Simulation summary

With r2SCAN meta-GGA, we obtain for SnP₂O₆F₂(0001) surface [P3̄, no. 147] a surface energy of 0.03 J/m2.
Calculations on NiZrSb(331) surface [F4̄3m, no. 216] (spin polarization neglected) with r2SCAN meta-GGA yield a surface energy of 1.19 J/m2.
As measured, SiC (hexagonal, P63mc) has a mean surface energy of 3 J/m². With r2SCAN meta-GGA, we obtain for SiC(010) surface [Pbam, no. 55] a surface energy of 2.35 J/m2.
With r2SCAN meta-GGA, we obtain for CaPoO₃(001) surface [Pna2₁, no. 33] a surface energy of 0.52 J/m2.
Calculations on WSi(101) surface [P4/nmm, no. 129] with r2SCAN meta-GGA yield a surface energy of 2.71 J/m2.
With r2SCAN meta-GGA, we obtain for the (10-17) surface of CdZnO2 [R-3m] a surface energy of 0.97 J/m2.
With r2SCAN meta-GGA, we obtain for the (100) surface of V6GeSi [Pm-3] a surface energy of 2.36 J/m2.
With r²SCAN+rVV10, we obtain for the (21-30) surface of Zn2In3Sn2N7 [P3] a surface energy of 1.66 J/m2.
With r2SCAN meta-GGA, we obtain for Be₁₂GeSi₈B₃C₉N₃(0001) surface [P31m, no. 157] a surface energy of 1.45 J/m2.
Calculations on Zn₄Ba₄Ge₁₉(101) surface [I4̄2m, no. 121] with r2SCAN meta-GGA yield a surface energy of 0.72 J/m2.
With r²SCAN+rVV10, we obtain for the (10-1) surface of Cu2ZnSnTeSe3 [Cm] a surface energy of 0.53 J/m2.
Calculations on Ga₂Pt₃K(112̄1) surface [P6/mmm, no. 191] with r2SCAN meta-GGA yield a surface energy of 1.06 J/m2.
With r²SCAN+rVV10, we obtain for BiSbSe₂S₂(131) surface [Cmc2₁, no. 36] a surface energy of 0.42 J/m2.
Calculations on Ni₂MoTa₃(010) surface [Fmm2, no. 42] (spin polarization neglected) with r2SCAN meta-GGA yield a surface energy of 2.90 J/m2.
With r²SCAN+rVV10, we obtain for AgTl₃I₄(011) surface [Pmmn, no. 59] a surface energy of 0.22 J/m2.
With r2SCAN meta-GGA, we obtain for PdLaGe(001) surface [P4/nmm, no. 129] a surface energy of 0.52 J/m2.
Calculations on the (010) surface of FeSi [C2/m] with r2SCAN meta-GGA yield a surface energy of 1.96 J/m2.
With r2SCAN meta-GGA, we obtain for the (010) surface of Gd7HfV7SiO32 [Fmm2] a surface energy of 0.41 J/m2.
With r2SCAN meta-GGA, we obtain for NiSe(101̄1) surface [R3m, no. 160] a surface energy of 0.60 J/m2.
Calculations on the (0001) surface of NaNbTe2 [P63/mmc] with r²SCAN+rVV10 (remark: may be polar) yield a surface energy of 0.87 J/m2.
Calculations on Al₂ZrGe(111) surface [Pmma, no. 51] with r2SCAN meta-GGA yield a surface energy of 1.19 J/m2.
Calculations on CaCs₂Cl₄(001) surface [I4/mmm, no. 139] with r2SCAN meta-GGA yield a surface energy of 0.10 J/m2.
With r2SCAN meta-GGA, we obtain for Zr₃Y₄O₁₂(012̄) surface [P1̄, no. 2] a surface energy of 0.99 J/m2.
With DFT (PBEsol), we obtain for perovskite RhLaO₃(121) surface a surface energy of 1.44 J/m2.